Compound  Space group  Case  Theory  Remark  Result  experimental value
cubic Sr4NaB3N6  No. 229  neutral Na interstitial, 28-atom cell  optB88-vdW  -  computed largest gap near EF 1.583 eV; computed HOMO-LUMO energy gap ΔEHL 0.000 eV  -
tetragonal Fe3RuTi4  No. 123  (110) facet, 10.4 Å film  DFT (PBEsol)  -  surface energy per unit area 2.81 J m⁻²  -
HfGaAlTl  F222  -  hybrid DFT (HSE06)  -  computed energy band gap 0.00 eV  -
ZrMoO4  Cmmm  -  PBEsol+DMFT  -  long-time d-shell moment in the paramagnet (maximum over sites) 1.784 μB; max. instantaneous d moment 2.164 μB  -
Sn2SSe3  Pmn21  sheet, 2 layers  HSE06+D3  -  computed Eg (direct) 1.601 eV  -
Mg3Zn3S4Se2  Cm  neutral Zn vacancy (site 2 of 3), 36-atom cell  hybrid DFT (HSE06)  -  mean outward NN displacement Δr around the defect -0.225 Å; max. displacement of host atoms 1.079 Å  -
monoclinic ordered InCl0.6I0.4  No. 12  (010) facet, 4.8 Å film  DFT (PBEsol)  -  electron affinity (EA) 2.67 eV  -
InRhBr6  C2  sheet, 1 layer  optB86b-vdW  -  computed energy band gap 1.88 eV  -
tetragonal GaRh2YSi  No. 129  (100) facet, 6.1 Å film  r²SCAN+SOC  -  average DOS within approximately ±0.2 eV of the Fermi level 0.418 states/eV per atom  -
rhombohedral Al2Mo3Ti3  No. 155  -  DFT (r2SCAN)  -  volume per atom 15.7 Å3/atom  -
tetragonal Co2LaSiP  No. 107  neutral Si monovacancy, 25-atom cell  HSE03  -  net spin magnetisation per cell 12.46 μB; highest spin magnetic moment among all atomic sites 1.542 μB  -
TaSn2S2Se4  C2/m  sheet, 2 layers  r²SCAN+D3(BJ)  -  computed energy band gap 0.00 eV  -
tetragonal SnZn2Pt9  No. 123  Au-for-Pt substitution (site 1 of 4), 1 in 18  DFT (r2SCAN)  -  substitution energy E_sub 0.54 eV  -
NbMo2Se2Te4  P3m1  Sb substituting for Te (site 3 of 4), 1 in 16  rev-vdW-DF2  doubtful: it includes the strain energy of another functional's geometry  substitution energy E_sub 1.11 eV  -
monoclinic Al6WNb  No. 12  (010) facet, 7.7 Å film  PET-OMat-S (machine-learned potential)  -  surface energy per unit area 1.81 J m⁻²  -
hcp Al  No. 194  (10-11) facet, 6.5 Å film  hybrid DFT (HSE06)  -  WF 4.17 eV  Al (Fm-3m): work function = 4.2 eV (approximate)
monoclinic In2Au3Pt  No. 12  (100) facet, 12.7 Å film  DFT (PBEsol)  -  average DOS within approximately ±0.2 eV of the Fermi level 0.313 states/eV per atom  -
rhombohedral Sb4Te3  No. 166  (11-20) facet, 4.3 Å film  PET-OMat-S (machine-learned potential)  -  surface energy per unit area 0.21 J m⁻²  -
YZrP2  R-3m  -  SOGGA  doubtful: it includes the strain energy of another functional's geometry  ΔHf -1.54 eV/atom  -
MgCu6O8  Fm-3m  neutral Cu vacancy, 30-atom cell, from the pure elements  DFT (r2SCAN)  -  defect formation enthalpy ΔHf 2.85 eV  -
monoclinic Co2Sc2Si  No. 12  neutral Si monovacancy, 35-atom cell, from the pure elements  hybrid DFT (HSE06)  doubtful: it includes the strain energy of another functional's geometry  defect formation enthalpy ΔHf 3.69 eV  -
rhombohedral AuBa2O2Br  No. 166  (11-20) facet, 8.6 Å film  DFT (r2SCAN)  -  electron affinity (EA) 1.13 eV  -
Zr2Pt2Ga  C2/c  (100) surface, 8.8 Å film  r²SCAN+SOC  doubtful: it includes the strain energy of another functional's geometry  surface energy per unit area 1.95 J m⁻²  -
hexagonal MnYC2  No. 194  (11-20) facet, 8.4 Å film  hybrid DFT (HSE06)  doubtful: it includes the strain energy of another functional's geometry  surface energy per unit area 2.04 J m⁻²  -
hexagonal SnIn5Sr3Ba2  No. 187  neutral Sr monovacancy (5-fold site), 33-atom cell  hybrid DFT (HSE06)  -  average DOS within approximately ±0.4 eV of the Fermi level 0.399 states/eV per atom  -
α-PbO  No. 129  Cr-for-Pb substitution, 1 in 16  DD-r²SCANH  doubtful: differences from other cells or methods may come from unequal k-meshes, smearings or other settings  highest spin magnetic moment among all atomic sites 3.125 μB  -
monoclinic NbZr2Te6  No. 12  -  rVV10  without LO-TO splitting  ω_max(Γ) 212 cm⁻¹  -
CoSeBr  C2/m  sheet, 4 layers  HISS  -  computed energy band gap 2.25 eV  -
tetragonal Al11NbTi4  No. 99  Hf-for-Nb substitution, 1 in 4  DFT (PBEsol)  -  substitution energy E_sub 0.13 eV  -
Cr2CoB2  P4/mbm  neutral B vacancy, 40-atom cell  EV93  -  average DOS within approximately ±0.4 eV of the Fermi level 0.991 states/eV per atom; spin polarisation in the vicinity of the Fermi level -12.05 %; net spin magnetisation per cell 18.47 μB; highest spin magnetic moment among all atomic sites 1.136 μB  -
monoclinic CuTi4Si4  No. 12  (010) facet, 5.4 Å film  DFT (LDA)  -  computed energy band gap 0.00 eV  -
tetragonal Ga4AgIn3S8  No. 83  -  DFT (PBEsol)  -  volume per atom 21.6 Å3/atom  -